DFT results

As5BGa4 [I-4, No. 82] by GFN1-xTB (tight binding) => average volume per atom 21.3 A^3/atom